HfTe (space group P4/nmm) by HSE06+D3(BJ) (remark: doubtful: it relaxed to a cell whose proportions differ from the given one's by over 8%) → density of states N(E) averaged over approximately E$_F$ ± 0.4 eV 0.332 states/eV per atom
MoAsP (space group Pmn2$_1$) by DFT-LDA → theoretical E$_{gap}$ 0.00 eV
HfGeSi2O8 (space group Immm) by PET-OMat-S (machine-learned potential) → Hill shear modulus 127.1 GPa, Hill Young's modulus E$_H$ 322.9 GPa, Hill-averaged Poisson ratio 0.270, isotropic aggregate V$_P$ 8.042 km/s, polycrystalline transverse sound velocity 4.515 km/s, θ$_D$ from elastic constants 702.4 K
TaCuPtPd (space group I$\bar{4}$m2) by r2SCAN meta-GGA → density of states N(E) averaged over approximately E$_F$ ± 0.2 eV 0.862 states/eV per atom, Fermi velocity averaged over the Fermi surface 2.451 10⁵ m/s, ħω_p (directional average) 4.079 eV, intraband plasma energy for polarisation parallel to the basal plane 4.664 eV, intraband plasma energy for polarisation parallel to the c axis 2.531 eV, orientationally averaged ρλ figure of merit 10.61 10⁻¹⁶ Ω m²